Crystal, System, Functional, Remark, Result
elementary step MoF6* + Si* → MoF5* + SiF* on Mo(111), -, harmonic transition-state theory on rev-vdW-DF2, "this method missed its lab check on barriers; the path may rise further; only an estimate, as no saddle converged", "log10 k_fwd (s⁻¹ per site, unit coverages) at 200 °C 7.7; log10 k_fwd (s⁻¹ per site, unit coverages) at 300 °C 8.3; log10 k_fwd (s⁻¹ per site, unit coverages) at 400 °C 8.8; common logarithm of the rate constant of the back reaction in s⁻¹ per site, at 300 °C and unit coverages -6.2"
reaction NH* + O* → OH* + N* on Sc/Si-terminated ScSi(010) (axes c < a < b), -, harmonic transition-state theory on r2SCAN+rVV10//rev-vdW-DF2, the same calculation in rev-vdW-DF2 missed its lab check on barriers; a lower minimum lies just before the saddle, "log10 k_fwd (s⁻¹ per site, unit coverages) at 200 °C 12.3; log10 k_fwd (s⁻¹ per site, unit coverages) at 300 °C 12.6; log10 k_fwd (s⁻¹ per site, unit coverages) at 400 °C 12.8"
reaction Mo(C6H6)2* → Mo(C6H6)* + C6H6* on Si-terminated tetragonal MoSi2(112) precovered with 15.7 Si per nm², 1.65 nm² surface supercell, harmonic transition-state theory on rev-vdW-DF2, "this method missed its lab check on clean surfaces' barriers; the search may have missed a lower arrangement of the layer; the layer is metastable; the path may rise further; only an estimate, as no saddle converged; may be too fast, as any rise to the separated fragments isn't counted", log10 k_fwd (s⁻¹) at 200 °C 8.3; log10 k_fwd (s⁻¹) at 300 °C 8.9; log10 k_fwd (s⁻¹) at 400 °C 9.3; base-10 logarithm of the reactive sticking coefficient at 300 °C 0.0
elementary step Ir(acac)(CO)2* → Ir(CO)2* + acac* on Ir(111) predosed with B to 23.0 per nm², "1.61 nm² cell, acac: acetylacetonate", harmonic transition-state theory on RPBE//rev-vdW-DF2, "the layer has a lower arrangement that the search missed; the search may have missed a lower arrangement of the layer; DFT didn't follow the whole path; may be too fast, as any rise to the separated fragments isn't counted", log10 k_fwd (s⁻¹) at 200 °C 8.8; log10 k_fwd (s⁻¹) at 300 °C 9.7; log10 k_fwd (s⁻¹) at 400 °C 10.4; base-10 logarithm of the reactive sticking coefficient at 300 °C -5.9
SiH4* + Cl* → SiH3* + HCl* on the Si-terminated HfSi(210) surface (b < c < a), -, harmonic transition-state theory on RPBE//rev-vdW-DF2, "the path's real top is probably higher; only an estimate, as no saddle converged; a reactant or product has no intact minimum", "log10 k_fwd (s⁻¹ per site, unit coverages) at 200 °C -7.5; log10 k_fwd (s⁻¹ per site, unit coverages) at 300 °C -3.8; log10 k_fwd (s⁻¹ per site, unit coverages) at 400 °C -1.2"
elementary step Al(C2H5)3* + NiCl2* → Al(C2H5)3Cl* + NiCl* on Al-terminated NiAl(100), -, harmonic transition-state theory on rev-vdW-DF2, "this method missed its lab check on barriers; close to its periodic image, so may depend on the cell's size; the barrier may be far too high, as the path may not begin at the reactant's lowest pose; only an estimate, as no saddle converged", "log10 k_fwd (s⁻¹ per site, unit coverages) at 200 °C 7.7; log10 k_fwd (s⁻¹ per site, unit coverages) at 300 °C 8.5; log10 k_fwd (s⁻¹ per site, unit coverages) at 400 °C 9.1; common logarithm of the rate constant of the back reaction in s⁻¹ per site, at 300 °C and unit coverages 8.0"
reaction Hf(N(CH3)2)2CpN* → Hf(N(CH3)2)2(Cp)* + N* on Hf/N-terminated HfN(100), -, harmonic transition-state theory on RPBE//rev-vdW-DF2, "only an estimate, as no saddle converged", log10 k_fwd (s⁻¹) at 200 °C -12.5; log10 k_fwd (s⁻¹) at 300 °C -8.1; log10 k_fwd (s⁻¹) at 400 °C -5.0
reaction Si2Cl6* → SiCl2SiCl3* + Cl* on Si-terminated PtSi(011) (axes b < a < c) precovered with 3.8 CH2CHCH2 per nm², 1.58 nm² surface supercell, harmonic transition-state theory on optB88-vdW//rev-vdW-DF2, "the same calculation in rev-vdW-DF2 missed its lab check on clean surfaces' barriers; the barrier may be too high, as the path starts above the reactants' lowest state; the barrier may be too low, as DFT didn't follow the whole path; may be too fast, as any rise to the separated fragments isn't counted", "log10 k_fwd (s⁻¹) at 200 °C 1.7; log10 k_fwd (s⁻¹) at 300 °C 3.7; log10 k_fwd (s⁻¹) at 400 °C 5.1; log10(s_r) at 300 °C, with s_r the reactive sticking coefficient without blocking by the layer -6.2"
reaction SiH3N(CH3)2* → SiH2N(CH3)2* + H* on Si-terminated MnP-type RhSi(011) (axes b < a < c) precovered with 3.8 PF3 per nm², 1.58 nm² surface supercell, harmonic transition-state theory on optB88-vdW//rev-vdW-DF2, "the same calculation in rev-vdW-DF2 missed its lab check on clean surfaces' barriers; the layer rearranges into a higher form than its reference, and a lower one may exist; an adsorbed state may be short-lived; it may split as it lands; may be too fast, as any rise to the separated fragments isn't counted", log10 k_fwd (s⁻¹) at 200 °C 12.9; log10 k_fwd (s⁻¹) at 300 °C 12.9; log10 k_fwd (s⁻¹) at 400 °C 12.9
the reaction Si2H6* + I* → SiH3SiH2* + HI* on Si-terminated NbSi2(10-12) precovered with 5.2 I per nm², 1.53 nm² cell, harmonic transition-state theory on optB88-vdW//rev-vdW-DF2, "the same calculation in rev-vdW-DF2 missed its lab check on clean surfaces' barriers; the surface itself rearranges; an adsorbed state may be short-lived; the barrier may be too high, as the path starts above the reactants' lowest state; the layer rearranges into a higher form than its reference, and a lower one may exist", "log10 k_fwd (s⁻¹ per site, unit coverages) at 200 °C -24.1; log10 k_fwd (s⁻¹ per site, unit coverages) at 300 °C -17.8; log10 k_fwd (s⁻¹ per site, unit coverages) at 400 °C -13.4"
reaction cyclo[C(CHC)CCHCHCH]* → cyclo[CCCHCHCH]* + CHC* on Al-terminated Ni2Al3(10-11), -, harmonic transition-state theory on RPBE//rev-vdW-DF2, -, "log10 k_fwd (s⁻¹) at 200 °C -4.8; log10 k_fwd (s⁻¹) at 300 °C -1.7; log10 k_fwd (s⁻¹) at 400 °C 0.5; common logarithm of the rate constant of the back reaction in s⁻¹ per site, at 300 °C and unit coverages -1.0"
reaction Ru(acac)2(CO)2* + O* → Ru(CH3C(O)CHC(CH2)O)(acac)(CO)2* + OH* on Ru(0001) precovered with 5.0 O per nm², "1.59 nm² cell, acac: acetylacetonate", harmonic transition-state theory on rev-vdW-DF2, "this method missed its lab check on clean surfaces' barriers; may be too fast, as any rise to the separated fragments isn't counted", "log10 k_fwd (s⁻¹ per site, unit coverages) at 200 °C 3.5; log10 k_fwd (s⁻¹ per site, unit coverages) at 300 °C 5.2; log10 k_fwd (s⁻¹ per site, unit coverages) at 400 °C 6.4"
dissociation of adsorbed CH3OH into CH3O* and H* on Rh(211) bearing 1.7 hexafluoroacetylacetonate per nm², "1.78 nm² cell, hfac: hexafluoroacetylacetonate", harmonic transition-state theory on optB88-vdW//rev-vdW-DF2, the same calculation in rev-vdW-DF2 missed its lab check on clean surfaces' barriers; the layer has a lower arrangement that the search missed; the search may have missed a lower arrangement of the layer, "log10 k_fwd (s⁻¹) at 200 °C 3.6; log10 k_fwd (s⁻¹) at 300 °C 5.3; log10 k_fwd (s⁻¹) at 400 °C 6.5; common logarithm of the rate constant of the back reaction in s⁻¹ per site, at 300 °C and unit coverages 3.1"
the reaction Me-amd* + H2O* → HMe-amd* + OH* on Co(0001), "HMe-amd: N,N'-dimethylacetamidine, Me-amd: N,N'-dimethylacetamidinate", harmonic transition-state theory on rev-vdW-DF2, this method missed its lab check on barriers, "log10 k_fwd (s⁻¹ per site, unit coverages) at 200 °C 9.4; log10 k_fwd (s⁻¹ per site, unit coverages) at 300 °C 9.6; log10 k_fwd (s⁻¹ per site, unit coverages) at 400 °C 9.8; common logarithm of the rate constant of the back reaction in s⁻¹ per site, at 300 °C and unit coverages 9.8"
reaction SiCl* → Cl* + Si* on Si-terminated NiSi2(111) precovered with 15.6 Si per nm², 1.15 nm² surface supercell, harmonic transition-state theory on RPBE//rev-vdW-DF2, "the surface itself rearranges; the barrier may be too high, as the path starts above the reactants' lowest state", "log10 k_fwd (s⁻¹) at 200 °C 2.1; log10 k_fwd (s⁻¹) at 300 °C 4.0; log10 k_fwd (s⁻¹) at 400 °C 5.3; common logarithm of the rate constant of the back reaction in s⁻¹ per site, at 300 °C and unit coverages 5.9"
reaction Zr(MeCp)2(CH3)* → Zr(MeCp)(CH3)* + (MeCp)* on Si-terminated ZrSi2(021) (axes c < a < b), -, harmonic transition-state theory on optB88-vdW//rev-vdW-DF2, the same calculation in rev-vdW-DF2 missed its lab check on barriers; DFT didn't follow the whole path; further bonds break past the saddle, "log10 k_fwd (s⁻¹) at 200 °C 4.6; log10 k_fwd (s⁻¹) at 300 °C 6.2; log10 k_fwd (s⁻¹) at 400 °C 7.3; common logarithm of the rate constant of the back reaction in s⁻¹ per site, at 300 °C and unit coverages 2.4"